Relaxed structures from a DFT study of Y at the coincidence interface of Cu(111) with β-Si3N4(0001)

They can include metastable forms and reference structures, such as a clean host or a free molecule. Learned potentials proposed many of the starting structures, and made any amorphous part.

A slab (Cu60N32Si24Y), relaxed in r2SCAN with the first 23 atoms held:
117
Lattice="7.5849 0 0 -3.7924 6.5687 0 0 0 37.65" pbc="T T F"
N 2.398 0.211 15.464
N 6.218 1.977 15.464
Si 0.215 2.674 15.516
N 0.006 4.386 15.549
N 2.779 4.402 15.464
Si -1.581 5.061 15.516
Si 1.384 5.423 15.516
Si 2.376 1.151 16.909
Si 5.415 1.488 16.909
N 1.024 2.183 16.947
N 3.798 2.197 16.91
Si 3.604 3.951 16.909
N -2.411 4.607 16.947
N 1.406 6.37 16.947
Cu 0.073 2.856 18.585
Cu -1.353 5.094 18.585
Cu 1.298 5.21 18.585
Cu 3.698 0.677 18.944
Cu 5.165 2.87 18.944
Cu 2.532 3.043 18.944
Cu 1.276 0.68 18.962
Cu 6.373 0.77 18.962
Cu 3.747 5.14 18.962
N 0.006 4.386 6.496
N 2.367 0.26 6.712
N 6.191 1.925 6.712
N 2.837 4.404 6.712
Si -0.025 2.71 6.966
Si 1.473 5.197 6.966
Si -1.43 5.251 6.966
Si 2.404 1.184 8.116
Si 5.373 1.495 8.116
Si 3.619 3.911 8.116
N 3.798 2.196 8.157
N 1.031 2.269 8.218
N -2.34 4.557 8.218
N 1.327 6.332 8.218
N 2.35 0.248 9.64
N 6.21 1.916 9.64
N 0.006 4.386 9.644
N 2.835 4.425 9.64
Si 0.184 2.659 9.695
Si -1.579 5.095 9.695
Si 1.413 5.404 9.695
Si 2.412 1.17 11.1
Si 5.38 1.509 11.1
N 1.013 2.193 11.131
N 3.798 2.196 11.111
Si 3.603 3.91 11.1
N -2.397 4.61 11.131
N 1.402 6.355 11.131
N 2.387 0.226 12.563
N 6.211 1.96 12.563
Si 0.203 2.672 12.588
N 0.006 4.386 12.589
N 2.797 4.404 12.563
Si -1.577 5.072 12.588
Si 1.392 5.414 12.588
Si 2.409 1.169 14.017
Si 5.383 1.508 14.017
N 1.01 2.185 14.037
N 3.798 2.196 14.043
Si 3.603 3.913 14.017
N -2.403 4.617 14.038
N 1.41 6.357 14.037
Cu 0.005 4.388 20.65
Cu 5.052 0.001 20.926
Cu -1.215 2.216 20.938
Cu 1.267 2.209 20.925
Cu -2.513 4.383 20.927
Cu 2.495 4.416 20.938
Cu -1.266 6.531 20.94
Cu 0.005 0.008 20.982
Cu 3.798 2.198 20.962
Cu 0 1.479 23.004
Cu 2.521 1.462 22.992
Cu 5.067 1.473 22.994
Cu -1.251 3.671 22.957
Cu 1.246 3.67 22.953
Cu 3.782 3.672 22.994
Cu -2.527 5.845 23.005
Cu -0.002 5.834 22.957
Cu 2.519 5.852 23.003
Cu 3.786 0.742 25.04
Cu -0.008 2.941 25.042
Cu 2.511 2.936 25.041
Cu 5.049 2.942 25.041
Cu -1.273 5.123 25.044
Cu 1.249 5.126 25.042
Cu 1.245 0.745 25.063
Cu 6.317 0.74 25.064
Cu 3.785 5.135 25.064
Cu 2.508 0.016 27.099
Cu 5.054 0.015 27.109
Cu -1.268 2.202 27.102
Cu 1.245 2.203 27.109
Cu 3.781 2.205 27.107
Cu -2.541 4.404 27.111
Cu -0.013 4.397 27.103
Cu 2.518 4.405 27.1
Cu 7.573 0.016 27.177
Cu 2.493 1.473 29.147
Cu 5.053 1.476 29.148
Cu 3.772 3.686 29.148
Cu -0.022 5.866 29.149
Cu -0.018 1.512 29.244
Cu -1.28 3.668 29.158
Cu 1.243 3.674 29.157
Cu -2.517 5.841 29.241
Cu 2.481 5.841 29.239
Cu 1.265 0.745 31.219
Cu 3.772 0.781 31.159
Cu 6.28 0.753 31.217
Cu 2.517 2.933 31.159
Cu 5.021 2.936 31.16
Cu 3.768 5.111 31.22
Y -0.019 4.437 31.547

A slab (Cu59N32Si24Y), relaxed in r2SCAN with the first 23 atoms held:
116
Lattice="7.5849 0 0 -3.7924 6.5687 0 0 0 37.65" pbc="T T F"
N 2.398 0.211 15.464
N 6.218 1.977 15.464
Si 0.215 2.674 15.516
N 0.006 4.386 15.549
N 2.779 4.402 15.464
Si -1.581 5.061 15.516
Si 1.384 5.423 15.516
Si 2.376 1.151 16.909
Si 5.415 1.488 16.909
N 1.024 2.183 16.947
N 3.798 2.197 16.91
Si 3.604 3.951 16.909
N -2.411 4.607 16.947
N 1.406 6.37 16.947
Cu 0.073 2.856 18.585
Cu -1.353 5.094 18.585
Cu 1.298 5.21 18.585
Cu 3.698 0.677 18.944
Cu 5.165 2.87 18.944
Cu 2.532 3.043 18.944
Cu 1.276 0.68 18.962
Cu 6.373 0.77 18.962
Cu 3.747 5.14 18.962
Y 3.947 2.439 5.857
Si -1.745 5.274 6.425
N -0.028 4.448 6.507
N 2.532 0.418 6.604
N 2.718 4.191 6.747
Si 1.458 5.347 6.718
N 6.072 2.042 6.759
Si -0.1 2.863 7.021
Si 2.361 1.17 8.114
N 3.809 2.238 8.126
N -2.441 4.776 8.134
Si 5.402 1.452 8.234
N 0.934 2.194 8.209
Si 3.603 4.026 8.215
N 1.454 6.314 8.208
N 2.398 0.281 9.62
N -0.029 4.387 9.603
Si -1.607 5.13 9.599
N 6.193 1.946 9.688
Si 0.176 2.675 9.713
N 2.778 4.394 9.686
Si 1.375 5.399 9.674
Si 2.415 1.183 11.102
Si 5.366 1.502 11.141
N 1.007 2.19 11.13
N 3.799 2.211 11.101
Si 3.61 3.927 11.125
N -2.406 4.652 11.085
N 1.386 6.351 11.122
N 2.393 0.233 12.552
N 6.209 1.958 12.575
Si 0.2 2.672 12.596
N 0 4.384 12.567
N 2.795 4.41 12.571
Si -1.582 5.08 12.562
Si 1.384 5.413 12.588
Si 2.41 1.168 14.021
Si 5.379 1.506 14.032
N 1.011 2.184 14.033
N 3.797 2.199 14.033
Si 3.606 3.918 14.026
N -2.4 4.623 14.02
N 1.403 6.356 14.032
Cu 0.004 4.389 20.652
Cu 5.05 0.001 20.928
Cu -1.216 2.217 20.942
Cu 1.265 2.213 20.926
Cu -2.512 4.384 20.927
Cu 2.492 4.417 20.941
Cu -1.267 6.529 20.942
Cu 0.004 0.009 20.981
Cu 3.798 2.198 20.956
Cu 0.002 1.481 23.007
Cu 2.522 1.464 22.984
Cu 5.066 1.474 22.99
Cu -1.25 3.672 22.96
Cu 1.243 3.672 22.961
Cu 3.783 3.671 22.984
Cu -2.528 5.846 23.01
Cu -0.001 5.834 22.96
Cu 2.519 5.853 23.006
Cu 3.79 0.74 25.035
Cu 2.516 2.934 25.035
Cu 5.053 2.943 25.034
Cu 1.256 0.748 25.06
Cu 6.317 0.742 25.06
Cu -0.004 2.941 25.059
Cu -1.263 5.119 25.052
Cu 1.252 5.124 25.058
Cu 3.789 5.126 25.061
Cu -0.01 0.018 27.124
Cu 2.521 0.019 27.102
Cu 5.045 0.021 27.112
Cu 1.256 2.212 27.115
Cu 3.78 2.209 27.091
Cu 6.307 2.21 27.102
Cu -2.536 4.397 27.112
Cu -0.013 4.398 27.14
Cu 2.517 4.396 27.106
Cu 5.044 1.481 29.137
Cu -0.013 1.517 29.167
Cu 2.501 1.502 29.155
Cu -1.266 3.678 29.197
Cu 1.248 3.673 29.191
Cu 3.753 3.675 29.157
Cu -2.504 5.844 29.156
Cu -0.013 5.844 29.192
Cu 2.488 5.839 29.17
Cu 1.253 0.71 31.091
Cu 3.762 0.811 31.095
Cu 6.299 0.756 31.117
Cu 4.974 2.92 31.096
Cu 3.836 5.159 31.092

A slab (Cu59N32Si24Y), relaxed in r2SCAN with the first 23 atoms held:
116
Lattice="7.5849 0 0 -3.7924 6.5687 0 0 0 37.65" pbc="T T F"
N 2.398 0.211 15.464
N 6.218 1.977 15.464
Si 0.215 2.674 15.516
N 0.006 4.386 15.549
N 2.779 4.402 15.464
Si -1.581 5.061 15.516
Si 1.384 5.423 15.516
Si 2.376 1.151 16.909
Si 5.415 1.488 16.909
N 1.024 2.183 16.947
N 3.798 2.197 16.91
Si 3.604 3.951 16.909
N -2.411 4.607 16.947
N 1.406 6.37 16.947
Cu 0.073 2.856 18.585
Cu -1.353 5.094 18.585
Cu 1.298 5.21 18.585
Cu 3.698 0.677 18.944
Cu 5.165 2.87 18.944
Cu 2.532 3.043 18.944
Cu 1.276 0.68 18.962
Cu 6.373 0.77 18.962
Cu 3.747 5.14 18.962
N 0.006 4.386 6.496
N 2.367 0.26 6.712
N 6.191 1.925 6.712
N 2.837 4.405 6.712
Si -0.025 2.71 6.966
Si 1.473 5.197 6.966
Si -1.43 5.251 6.966
Si 2.403 1.184 8.116
Si 5.373 1.495 8.116
Si 3.619 3.911 8.116
N 3.798 2.196 8.157
N 1.031 2.269 8.218
N -2.34 4.557 8.218
N 1.327 6.332 8.218
N 2.35 0.248 9.64
N 6.21 1.916 9.64
N 0.006 4.386 9.644
N 2.835 4.425 9.64
Si 0.184 2.659 9.695
Si -1.579 5.095 9.695
Si 1.413 5.404 9.695
Si 2.412 1.17 11.1
Si 5.38 1.509 11.1
N 1.013 2.193 11.131
N 3.798 2.196 11.111
Si 3.603 3.91 11.1
N -2.397 4.61 11.131
N 1.402 6.355 11.131
N 2.387 0.226 12.563
N 6.211 1.96 12.563
Si 0.203 2.672 12.588
N 0.006 4.386 12.589
N 2.797 4.404 12.563
Si -1.577 5.072 12.588
Si 1.392 5.414 12.588
Si 2.409 1.169 14.017
Si 5.383 1.508 14.017
N 1.01 2.185 14.037
N 3.798 2.196 14.043
Si 3.603 3.913 14.017
N -2.403 4.617 14.037
N 1.41 6.357 14.038
Cu 0.004 4.386 20.649
Cu -1.217 2.214 20.938
Cu 1.264 2.209 20.926
Cu -2.514 4.382 20.926
Cu 2.494 4.416 20.939
Cu -1.267 6.528 20.941
Cu 1.257 6.567 20.929
Cu 0.003 0.007 20.983
Cu 3.796 2.196 20.957
Cu -0.004 1.474 23.007
Cu 2.519 1.459 22.991
Cu 5.064 1.47 22.989
Cu -1.251 3.669 22.95
Cu 1.243 3.67 22.956
Cu 3.779 3.669 22.988
Cu -2.531 5.841 23.007
Cu -0.004 5.829 22.96
Cu 2.519 5.849 23.009
Cu 3.79 0.735 25.038
Cu -0.011 2.938 25.038
Cu 2.512 2.933 25.036
Cu 5.051 2.938 25.029
Cu -1.273 5.112 25.039
Cu 1.245 0.739 25.06
Cu 6.309 0.736 25.072
Cu 1.252 5.122 25.056
Cu 3.781 5.124 25.071
Cu 2.516 0.004 27.081
Cu 1.241 2.208 27.088
Cu 3.786 2.204 27.078
Cu 6.306 2.2 27.105
Cu -0.012 4.394 27.11
Cu 2.514 4.405 27.133
Cu 5.04 4.394 27.112
Cu 5.06 0.001 27.152
Cu 7.552 0.003 27.158
Cu 2.508 1.476 29.082
Cu -0.047 1.46 29.164
Cu 5.054 1.458 29.158
Cu -1.283 3.666 29.152
Cu 1.254 3.699 29.153
Cu 3.769 3.691 29.155
Cu 0 5.846 29.159
Cu -2.575 5.851 29.161
Y 2.506 5.851 30.655
Cu 1.275 0.773 31.131
Cu 3.732 0.766 31.129
Cu 2.51 2.896 31.128
Cu 5.033 2.924 31.136
Cu -0.004 2.951 31.139
Cu -1.299 5.137 31.141

A slab (Cu60N32Si24Y), relaxed in r2SCAN with the first 23 atoms held:
117
Lattice="7.5849 0 0 -3.7924 6.5687 0 0 0 37.65" pbc="T T F"
N 2.398 0.211 15.464
N 6.218 1.977 15.464
Si 0.215 2.674 15.516
N 0.006 4.386 15.549
N 2.779 4.402 15.464
Si -1.581 5.061 15.516
Si 1.384 5.423 15.516
Si 2.376 1.151 16.909
Si 5.415 1.488 16.909
N 1.024 2.183 16.947
N 3.798 2.197 16.91
Si 3.604 3.951 16.909
N -2.411 4.607 16.947
N 1.406 6.37 16.947
Cu 0.073 2.856 18.585
Cu -1.353 5.094 18.585
Cu 1.298 5.21 18.585
Cu 3.698 0.677 18.944
Cu 5.165 2.87 18.944
Cu 2.532 3.043 18.944
Cu 1.276 0.68 18.962
Cu 6.373 0.77 18.962
Cu 3.747 5.14 18.962
Y 3.523 2.204 5.858
Si 0.111 2.425 6.425
N -0.031 4.325 6.507
N 5.969 1.99 6.604
N 2.611 0.264 6.746
Si -1.552 5.164 6.718
N 2.795 4.242 6.759
Si 1.378 5.055 7.021
Si 5.406 1.464 8.115
N 0.891 2.072 8.133
N 3.757 2.185 8.127
Si 2.312 1.113 8.215
Si 3.641 3.958 8.234
N -2.389 4.676 8.208
N 1.44 6.285 8.209
N 6.158 1.941 9.62
Si 0.168 2.618 9.599
N 0.023 4.355 9.603
N 2.405 0.214 9.685
N 2.817 4.395 9.688
Si -1.556 5.065 9.673
Si 1.403 5.388 9.713
Si 2.394 1.168 11.125
Si 5.368 1.506 11.102
N 0.981 2.164 11.084
N 3.785 2.19 11.101
Si 3.616 3.901 11.141
N -2.386 4.598 11.122
N 1.407 6.351 11.13
N 2.383 0.221 12.571
N 6.202 1.961 12.552
Si 0.199 2.664 12.562
N 0.011 4.382 12.567
N 2.8 4.403 12.575
Si -1.572 5.067 12.588
Si 1.393 5.411 12.596
Si 2.404 1.169 14.026
Si 5.383 1.509 14.021
N 1.004 2.184 14.02
N 3.797 2.194 14.033
Si 3.606 3.91 14.032
N -2.398 4.611 14.032
N 1.41 6.357 14.033
Cu 0.005 4.387 20.652
Cu -1.215 2.215 20.941
Cu 1.266 2.21 20.925
Cu -2.512 4.383 20.926
Cu 2.494 4.415 20.941
Cu -1.266 6.528 20.941
Cu 1.258 6.567 20.927
Cu 0.004 0.008 20.981
Cu 3.797 2.197 20.958
Cu 0.002 1.477 23.006
Cu 2.522 1.46 22.987
Cu 5.067 1.471 22.989
Cu -1.251 3.67 22.96
Cu 1.245 3.669 22.956
Cu 3.783 3.669 22.988
Cu -2.527 5.843 23.007
Cu -0.001 5.831 22.959
Cu 2.52 5.85 23.005
Cu 3.792 0.737 25.037
Cu -0.003 2.936 25.05
Cu 2.516 2.93 25.035
Cu 5.053 2.938 25.037
Cu 1.253 5.12 25.049
Cu 1.254 0.742 25.062
Cu 6.319 0.737 25.062
Cu -1.266 5.116 25.051
Cu 3.79 5.125 25.061
Cu 2.519 0.011 27.103
Cu 5.047 0.011 27.11
Cu 7.575 0.013 27.141
Cu -1.272 2.205 27.1
Cu 1.253 2.206 27.111
Cu 3.782 2.202 27.096
Cu -2.535 4.394 27.112
Cu -0.01 4.392 27.124
Cu 2.517 4.394 27.1
Cu 2.497 1.464 29.137
Cu 5.06 1.466 29.137
Cu 3.777 3.684 29.137
Cu -0.016 1.512 29.185
Cu -1.263 3.674 29.186
Cu 1.235 3.676 29.188
Cu -2.511 5.839 29.184
Cu -0.015 5.836 29.186
Cu 2.483 5.834 29.186
Cu 1.248 0.745 31.134
Cu 6.308 0.742 31.135
Cu 3.779 0.786 31.123
Cu 2.553 2.912 31.124
Cu 5.005 2.912 31.123
Cu 3.781 5.126 31.135
